{"formula": "Ag₅CuSn₂", "sg": "Immm", "case": "+2.4% equibiaxial strain in (010), other strain components zero", "xc": "DFT-PBE", "average nearest-neighbor distance ⟨d_NN⟩ [angstrom]": 2.861, "distance from tin to the closest atom in its first coordination shell [angstrom]": 3.066, "largest Sn–ligand distance in the first coordination shell [angstrom]": 3.699}
{"formula": "Sn₂GeTe₃", "sg": "P-3m1", "case": "shear strain of +5.4% between the [1-100] and [11-20] directions", "xc": "DFT-PBE", "average nearest-neighbor distance ⟨d_NN⟩ [angstrom]": 3.066, "distance from germanium to the closest atom in its first coordination shell [angstrom]": 2.993, "largest Ge–ligand distance in the first coordination shell [angstrom]": 3.097}
{"formula": "WMo2VS8", "sg": "Imm2", "case": "+2.25% shear strain between [001] and [010]", "xc": "r2SCAN+D3(BJ)", "average nearest-neighbor distance ⟨d_NN⟩ [angstrom]": 2.378, "distance from tungsten to the closest atom in its first coordination shell [angstrom]": 2.376, "largest W–ligand distance in the first coordination shell [angstrom]": 2.395}
{"formula": "Li₂GeWO₆", "sg": "P4/m", "case": "in the Li₂PbWO₆ lattice", "xc": "DFT-PBEsol", "average nearest-neighbor distance ⟨d_NN⟩ [angstrom]": 2.079, "⟨d_NN⟩ (Ge site, 6-fold coordination) [angstrom]": 1.993}
{"formula": "TiSSe", "case": "sheet, +2.4% uniaxial strain in its plane, at right angles to a shortest lattice vector, other dimensions held", "xc": "DFT-PBEsol", "average nearest-neighbor distance ⟨d_NN⟩ [angstrom]": 2.441, "thickness between the outermost atoms [angstrom]": 3.115, "distance from titanium to the closest atom in its first coordination shell [angstrom]": 2.385, "largest Ti–ligand distance in the first coordination shell [angstrom]": 2.558}
{"formula": "TlGaSeTe", "sg": "Fmmm", "case": "+2% [100] uniaxial strain, lateral dimensions fixed", "xc": "DFT-PBE", "average nearest-neighbor distance ⟨d_NN⟩ [angstrom]": 2.774, "distance from thallium to the closest atom in its first coordination shell [angstrom]": 3.438, "largest Tl–ligand distance in the first coordination shell [angstrom]": 3.609}
{"formula": "PtCd₂Zn", "sg": "P4/mmm", "case": "+2% [001] uniaxial strain, lateral dimensions fixed", "xc": "DFT-PBEsol", "average nearest-neighbor distance ⟨d_NN⟩ [angstrom]": 2.848, "distance from platinum to the closest atom in its first coordination shell [angstrom]": 2.843, "largest Pt–ligand distance in the first coordination shell [angstrom]": 2.887}
{"formula": "indium sulphide (In₂S₃)", "sg": "R-3m", "case": "+2% [1-100] uniaxial strain, lateral dimensions fixed", "xc": "PBE+D3(BJ)", "average nearest-neighbor distance ⟨d_NN⟩ [angstrom]": 2.588, "distance from indium to the closest atom in its first coordination shell [angstrom]": 2.529, "largest In–ligand distance in the first coordination shell [angstrom]": 2.883}
{"formula": "ScTaCd₂As₂", "sg": "F222", "case": "in the ScTaGa₂As₂ lattice", "xc": "DFT-PBEsol", "average nearest-neighbor distance ⟨d_NN⟩ [angstrom]": 2.675, "⟨d_NN⟩ (Cd site, 10-fold coordination) [angstrom]": 2.830}
{"formula": "Y₃Sc₄N₇", "sg": "Cm", "case": "-3% equibiaxial strain in (001), other strain components zero", "xc": "DFT (r2SCAN)", "average nearest-neighbor distance ⟨d_NN⟩ [angstrom]": 2.227, "distance from yttrium to the closest atom in its first coordination shell [angstrom]": 2.243, "largest Y–ligand distance in the first coordination shell [angstrom]": 2.381}
{"formula": "Ba₂ScTaO₆", "sg": "Pmm2", "case": "-3% equibiaxial strain in (010), other strain components zero", "xc": "DFT-PBEsol", "average nearest-neighbor distance ⟨d_NN⟩ [angstrom]": 2.125, "distance from oxygen to the closest atom in its first coordination shell [angstrom]": 1.953, "largest O–ligand distance in the first coordination shell [angstrom]": 2.184}
{"formula": "VPd₃Ni₂SiGe₂", "sg": "Pm", "case": "+2.4% equibiaxial strain in (001), other strain components zero", "xc": "DFT-PBEsol", "average nearest-neighbor distance ⟨d_NN⟩ [angstrom]": 2.425, "distance from palladium to the closest atom in its first coordination shell [angstrom]": 2.517, "largest Pd–ligand distance in the first coordination shell [angstrom]": 3.172}
{"formula": "Ta₂NbN₃", "sg": "P-6", "case": "in the Ta₂VN₃ lattice", "xc": "DFT-PBEsol", "average nearest-neighbor distance ⟨d_NN⟩ [angstrom]": 2.038, "⟨d_NN⟩ (Nb site, 6-fold coordination) [angstrom]": 2.109}
{"formula": "Pb₃Ti₂O₇", "sg": "I4/mmm", "case": "in the Pb₃Zr₂O₇ lattice", "xc": "DFT-PBEsol", "average nearest-neighbor distance ⟨d_NN⟩ [angstrom]": 2.161, "⟨d_NN⟩ (Ti site, 6-fold coordination) [angstrom]": 2.024}
{"formula": "NbTi₃O₈", "sg": "C2/m", "case": "+2.4% equibiaxial strain in (100), other strain components zero", "xc": "DFT (r2SCAN)", "average nearest-neighbor distance ⟨d_NN⟩ [angstrom]": 2.004, "distance from niobium to the closest atom in its first coordination shell [angstrom]": 2.012, "largest Nb–ligand distance in the first coordination shell [angstrom]": 2.037}
{"formula": "cobalt antimony sulfide (CoSbS)", "sg": "P2₁3", "case": "-2.4% equibiaxial strain in (001), other strain components zero", "xc": "DFT-PBEsol", "average nearest-neighbor distance ⟨d_NN⟩ [angstrom]": 2.303, "distance from sulfur to the closest atom in its first coordination shell [angstrom]": 2.230, "largest S–ligand distance in the first coordination shell [angstrom]": 2.500}
{"formula": "matlockite-type BaFCl", "sg": "P4/nmm", "case": "on the lattice of BaFBr", "xc": "DFT-PBEsol", "average nearest-neighbor distance ⟨d_NN⟩ [angstrom]": 2.889, "⟨d_NN⟩ (Cl site, 9-fold coordination) [angstrom]": 3.368}
{"formula": "MgFeO3", "sg": "R-3", "case": "+4.5% biaxial strain in the (0001) plane, other dimensions held", "xc": "DFT-PBE", "average nearest-neighbor distance ⟨d_NN⟩ [angstrom]": 1.960, "distance from oxygen to the closest atom in its first coordination shell [angstrom]": 1.925, "largest O–ligand distance in the first coordination shell [angstrom]": 2.273}
{"formula": "YInAlN₃", "sg": "C2/m", "case": "in the ScInAlN₃ lattice", "xc": "DFT-PBEsol", "average nearest-neighbor distance ⟨d_NN⟩ [angstrom]": 2.150, "⟨d_NN⟩ (Y site, 6-fold coordination) [angstrom]": 2.281}
{"formula": "monoclinic rubidium molybdate", "case": "+3% [100] uniaxial strain, lateral dimensions fixed", "xc": "DFT-PBE", "average nearest-neighbor distance ⟨d_NN⟩ [angstrom]": 2.102, "distance from oxygen to the closest atom in its first coordination shell [angstrom]": 1.784, "largest O–ligand distance in the first coordination shell [angstrom]": 1.788}
{"formula": "Hg4Se3Te", "sg": "Cm", "case": "on the lattice of Cd4Se3Te", "xc": "DFT (LDA)", "average nearest-neighbor distance ⟨d_NN⟩ [angstrom]": 2.621, "⟨d_NN⟩ (Hg site, 4-fold coordination) [angstrom]": 2.658}
{"formula": "ordered W₀.₅Mo₀.₅Zn₆", "sg": "R-3m", "case": "-4.5% equibiaxial strain in (0001), other strain components zero", "xc": "DFT-PBE", "average nearest-neighbor distance ⟨d_NN⟩ [angstrom]": 2.596, "distance from molybdenum to the closest atom in its first coordination shell [angstrom]": 2.598, "largest Mo–ligand distance in the first coordination shell [angstrom]": 2.678}
{"formula": "gamma-titanium monohydride", "sg": "P4₂/mmc", "case": "+2.4% equibiaxial strain in (001), other strain components zero", "xc": "DFT (r2SCAN)", "average nearest-neighbor distance ⟨d_NN⟩ [angstrom]": 1.893, "distance from titanium to the closest atom in its first coordination shell [angstrom]": 1.893, "largest Ti–ligand distance in the first coordination shell [angstrom]": 1.893}
{"formula": "ordered Ge₀.₂₅Si₀.₇₅O₂", "sg": "P2/m", "case": "-3.6% [100] uniaxial strain, lateral dimensions fixed", "xc": "DFT-PBE", "average nearest-neighbor distance ⟨d_NN⟩ [angstrom]": 1.797, "distance from germanium to the closest atom in its first coordination shell [angstrom]": 1.853, "largest Ge–ligand distance in the first coordination shell [angstrom]": 1.913}
{"formula": "W3Nb3Co7", "sg": "R3m", "case": "on the lattice of W3Mo3Co7", "xc": "DFT-PBEsol", "average nearest-neighbor distance ⟨d_NN⟩ [angstrom]": 2.455, "average Nb-site bond length (first coordination sphere) [angstrom]": 2.784}
{"formula": "ordered In₀.₃₇₅Al₀.₆₂₅N", "sg": "P3m1", "case": "shear strain of +1.5% between the [1-100] and [0001] directions", "xc": "DFT-PBEsol", "average nearest-neighbor distance ⟨d_NN⟩ [angstrom]": 1.940, "distance from aluminum to the closest atom in its first coordination shell [angstrom]": 1.872, "largest Al–ligand distance in the first coordination shell [angstrom]": 1.966}
{"formula": "GeSi₅", "sg": "I-4m2", "case": "-1.5% equibiaxial strain in (110), other strain components zero", "xc": "DFT-PBEsol", "average nearest-neighbor distance ⟨d_NN⟩ [angstrom]": 2.342, "distance from germanium to the closest atom in its first coordination shell [angstrom]": 2.371, "largest Ge–ligand distance in the first coordination shell [angstrom]": 2.371}
{"formula": "lanthanum(III) oxide (La₂O₃)", "sg": "Ia-3", "case": "in the Gd₂O₃ lattice", "xc": "DFT-PBE", "average nearest-neighbor distance ⟨d_NN⟩ [angstrom]": 2.293, "⟨d_NN⟩ (La site, 6-fold coordination) [angstrom]": 2.338}
{"formula": "ordered AlAs₀.₆Sb₀.₄", "sg": "Imm2", "case": "in the Ga₅As₃Sb₂ lattice", "xc": "DFT-PBE", "average nearest-neighbor distance ⟨d_NN⟩ [angstrom]": 2.524, "⟨d_NN⟩ (Al site, 4-fold coordination) [angstrom]": 2.573}
{"formula": "Ga4PSb3", "sg": "Amm2", "case": "on the lattice of Ga4AsSb3", "xc": "DFT-PBE", "average nearest-neighbor distance ⟨d_NN⟩ [angstrom]": 2.571, "⟨d_NN⟩ (P site, 4-fold coordination) [angstrom]": 2.520}
{"formula": "Zr₂Ti₂Si₃Ge", "sg": "Pm", "case": "shear strain of +0.75% between the [100] and [001] directions", "xc": "DFT-PBEsol", "average nearest-neighbor distance ⟨d_NN⟩ [angstrom]": 2.547, "distance from titanium to the closest atom in its first coordination shell [angstrom]": 2.562, "largest Ti–ligand distance in the first coordination shell [angstrom]": 2.832}
{"formula": "Ge₂CO₆", "sg": "C2", "case": "+1.6% equibiaxial strain in (001), other strain components zero", "xc": "DFT-PBEsol", "average nearest-neighbor distance ⟨d_NN⟩ [angstrom]": 1.551, "distance from carbon to the closest atom in its first coordination shell [angstrom]": 1.397, "largest C–ligand distance in the first coordination shell [angstrom]": 1.401}